Computed values

a freestanding (010)-oriented Hf0.5Zr0.5O2 thin film 3 cation layers thick, cut from the ferroelectric orthorhombic Pca2_1 phase (polar axis c, Hf and Zr in alternate planes, bare) was studied in r2SCAN+rVV10 (remark: not checked against measurements; it may have no barrier to the lower form; only metastable), where its polar displacement at the film center normalized to the bulk value (along the bulk polar direction) equals 86 %, its mid-film cation–anion polar displacement (in-plane magnitude) equals 0.255 Å and its absolute value of the out-of-plane polar displacement u_OOP (cations relative to anions, slab centre) equals 0.002 Å. Within r2SCAN+rVV10, a freestanding (011)-oriented HfO2 thin film 8 cation layers thick, cut from the ferroelectric orthorhombic Pca2_1 phase (polar axis c, with 1 × (O added as a peroxide) on each face per 37 Å² cell) (remark: not checked against measurements; it may have no barrier to the lower form; only metastable) is found to have a polar displacement at the film center normalized to the bulk value (along the bulk polar direction) of 44 %, a mid-film cation–anion polar displacement (in-plane magnitude) of 0.142 Å and a cation off-centering with respect to the anion sublattice in the middle of the film, toward the positive face of 0.057 Å.